Q: What does r2SCAN+rVV10 give for Si(OEt)4 adsorbed on a free monolayer of MoS2 (molecular adsorption, coverage 0.72 nm⁻²)?
A: The shortest nonbonded distance from adsorbate O to surface S is 3.22 Å.